Simulation summary

Compound; Space group; Method; Remark; Energy of mixing from Ta3Ag and Hf3Ag in the Pm-3n structure [meV/atom]
HfTa5Ag2; P-4m2, no. 115; r2SCAN+SOC; doubtful: it includes the strain energy of another functional's geometry; -2.900